First-principles data

Calculations on calcium hydroxide-II with r2SCAN+rVV10 yield a net magnetic moment μ of 0.00 μB/atom. Calculations on TiMn3 (Cm) with r2SCAN meta-GGA yield a net magnetic moment μ of 0.00 μB/atom. Calculations on cubic perovskite strontium chromite with r2SCAN meta-GGA yield a net magnetic moment μ of 0.00 μB/atom. With r2SCAN meta-GGA, we obtain for yttrium oxytungstate (P212121, No. 19) a net magnetic moment μ of 0.00 μB/atom. Calculations on Bi5Fe2O12 (C2/m, No. 12) with r2SCAN meta-GGA yield a net magnetic moment μ of 0.00 μB/atom. Calculations on Cs2O2Pb (P-1, No. 2) with r2SCAN+rVV10 yield a net magnetic moment μ of 0.00 μB/atom. Calculations on CuGaS4Sn (Imma, No. 74) with r2SCAN+rVV10 yield a net magnetic moment μ of 0.00 μB/atom. With r2SCAN meta-GGA, we obtain for TiPtAl (P63/mmc) a net magnetic moment μ of 0.00 μB/atom. Calculations on paraelectric antimony sulfoiodide (Pnma, No. 62) with r2SCAN+rVV10 yield a net magnetic moment μ of 0.00 μB/atom. With r2SCAN meta-GGA, we obtain for S2UY (R-3m, No. 166) a net magnetic moment μ of 0.73 μB/atom. Calculations on Sr5Bi2Te2S6 (P-3m1) with r2SCAN+rVV10 yield a net magnetic moment μ of 0.00 μB/atom. Calculations on Ba2O3Sr (P-3m1, No. 164) with r2SCAN+rVV10 yield a net magnetic moment μ of 0.00 μB/atom.